DFT results

* otherwise clean GaN(10-10), reaction CH3* + H* → CH4(g) (recombinative desorption) at two bonded surface atoms (Al-CH3 and N-H), 1.32 nm² cell: r²SCAN+rVV10 Bader charge on the reacting Al atom in the transition state 2.49 e, Bader charge on the reacting N atom in the transition state -1.83 e, Bader charge on the reacting H atom in the transition state 0.32 e, Bader charge on the reacting C atom in the transition state -0.60 e
* a-Al$_{2}$O$_{3}$ (7.2 OH/nm²), reaction [C2H3O2]* + MoOCl4 → Cl* + [C2H3O2]MoOCl3* at a full inhibitor layer of acetic acid (bound by AcOH + OH* → C2H3O2* + H2O; 5.4 per nm²), 1.11 nm² surface unit cell: r²SCAN+rVV10 (remark: an unconfirmed saddle; one patch of a glass that a learned potential made; other bonds change too; the reference layer relaxed to a lower form; the slab has a lower form) Bader charge on the reacting Al atom in the transition state 2.58 e, Bader charge on the reacting O atom in the transition state -1.25 e, Bader charge on the reacting Mo atom in the transition state 2.51 e, Bader charge on the reacting Cl atom in the transition state -0.80 e
* silanol-terminated SiO$_{2}$(101) in the α-cristobalite structure, α$_{OH}$ = 4.9 OH/nm² (single silanols only), reaction O-AlCl2* + H2O → O-AlCl(OH)* + HCl (co-reactant's ligand exchange; following O-H* + AlCl3 → O-AlCl2* + HCl; the grafted Al is bonded to one O and one OH of the surface), surface cell area 1.63 nm²: r²SCAN+rVV10 Bader charge on the reacting Al atom in the transition state 2.57 e, Bader charge on the reacting Cl atom in the transition state -0.74 e, Bader charge on the reacting O atom in the transition state -1.35 e, Bader charge on the reacting H atom in the transition state 0.64 e
* pristine Mo(110), reaction AlMe2(OiPr) → AlMe(OiPr)* + Me* (AlMe2(OiPr) = isopropoxodimethylaluminium), 1.12 nm² surface unit cell: r²SCAN+rVV10 Bader charge on the reacting Al atom in the transition state 1.60 e, Bader charge on the reacting C atom in the transition state -0.49 e
* a-InGaZnO$_{4}$ with 6.9 OH/nm², reaction O-AlEt2* + H2O → O-AlEt(OH)* + C2H6 (co-reactant's ligand exchange; following O-H* + AlEt3 → O-AlEt2* + C2H6; the grafted Al is bonded to one O and one OH of the surface), surface cell area 1.16 nm²: r²SCAN+rVV10 (remark: one patch of a glass that a learned potential made; the reference surface relaxed to a lower form) Bader charge on the reacting Al atom in the transition state 2.48 e, Bader charge on the reacting C atom in the transition state -0.59 e
* clean AlN (10$\bar{1}$0) facet, reaction Ge (adatom) + Al (top layer) → Ge (top layer) + Al (adatom) (an adatom's exchange into the top layer), surface cell area 1.23 nm²: r²SCAN+rVV10 Bader charge on the reacting Al atom in the transition state 1.28 e, Bader charge on the reacting Ge atom in the transition state 0.73 e
* amorphous AlF3, ligand transfer F* + SiHCl(CH3)2 → Cl* + SiHF(CH3)2, which hands Cl to a top Al atom (originally bonded to 5 F), 1.39 nm² cell: r²SCAN+rVV10 (remark: one site of one small amorphous model) Bader charge on the reacting Al atom in the transition state 2.63 e, Bader charge on the reacting F atom in the transition state -0.90 e, Bader charge on the reacting Si atom in the transition state 2.91 e, Bader charge on the reacting Cl atom in the transition state -0.77 e
* bare AlN(10-10), etch step *AlCl + HCl(g) → *AlCl-Cl + H (on 1 N) (HCl splitting its H-Cl bond; once the site has reacted with 1 HCl), 0.93 nm² cell: r²SCAN+rVV10 (remark: the saddle covers only a later part of the step; charges from the smooth valence density) Bader charge on the reacting Al in the TS 2.40 e, Bader charge on the reacting N in the TS -2.03 e, Bader charge on the reacting Cl in the TS -0.84 e, Bader charge on the reacting H in the TS 0.41 e
* NiAl(110) with a terrace F coverage of 4.3 nm⁻², etch step *AlF2 + *F → AlF3(g) (the Al is an adatom, and takes F from the terrace), surface unit cell of 0.92 nm²: r²SCAN+rVV10 (remark: the saddle may be that of another motion) Bader charge on the reacting Al atom in the transition state 2.21 e, Bader charge on the reacting F atom in the transition state -0.89 e
* pristine Ru(0001), reaction AlMe2(OiPr) → AlMe(OiPr)* + Me* (AlMe2(OiPr) = isopropoxodimethylaluminium) at a full inhibitor layer of aniline (bound by aniline → C6H6N* + ½ H2; 1.9 per nm²), 1.57 nm² surface unit cell: r²SCAN+rVV10 Bader charge on the reacting Al atom in the transition state 2.26 e, Bader charge on the reacting C atom in the transition state -0.29 e
* amorphous AlOF (a-AlOF), ligand transfer F* + TiCl4 → Cl* + TiFCl3, which hands Cl to a top Al atom (originally bonded to 4 F and 2 O), surface unit cell of 1.39 nm²: r²SCAN+rVV10 (remark: one site of one small amorphous model; the starting site has a lower form) Bader charge on the reacting Al atom in the transition state 2.61 e, Bader charge on the reacting F atom in the transition state -0.84 e, Bader charge on the reacting Ti atom in the transition state 2.14 e, Bader charge on the reacting Cl atom in the transition state -0.81 e